Computed values

r2SCAN gives CeCrOS2 (C2/m) a C_abs/V of a small sphere in water (400–700 nm) of 6.6 μm²/μm³ and a C_abs/V of a small sphere in water (700–1350 nm) of 1.3 μm²/μm³.

r2SCAN gives RuIr3Ga4 (Pmmm) a C_abs/V of a small sphere in water (400–700 nm) of 15 μm²/μm³ and a C_abs/V of a small sphere in water (700–1350 nm) of 8.0 μm²/μm³.